| Formula | System | Theory | Remark | Result |
|---|---|---|---|---|
| slab model of the orthorhombic Pca21 ZrO₂ (101) surface (free-standing, 8 cation layers) | polar along c, each face carrying 4 H₂O per 37 Å² cell, with 1 H⁺ fewer on the positive face and 1 more on the negative face | r2SCAN+rVV10 | not checked against measurements | layer-resolved ECoN, cation layer 1 from the positive (P+) polar surface 6.6; layer-resolved ECoN, cation layer 2 from the positive (P+) polar surface 6.6; layer-resolved ECoN, cation layer 3 from the positive (P+) polar surface 6.7; layer-resolved ECoN, cation layer 4 from the positive (P+) polar surface 6.7; layer-resolved ECoN, cation layer 5 from the positive (P+) polar surface 6.8; layer-resolved ECoN, cation layer 6 from the positive (P+) polar surface 6.7 |
| a free-standing (100) film of 6 cation layers cut from rutile (P42/mnm) TiO2 | 2×2 cell, with 3 NH3 taken up on each face per 54 Å² cell | r2SCAN+rVV10 | not checked against measurements | effective coordination number (ECoN) of cation layer 1, counted from the surface (average of the two surfaces) 5.2; effective coordination number (ECoN) of cation layer 2, counted from the surface (average of the two surfaces) 5.8; effective coordination number (ECoN) of cation layer 3, counted from the surface (average of the two surfaces) 5.9 |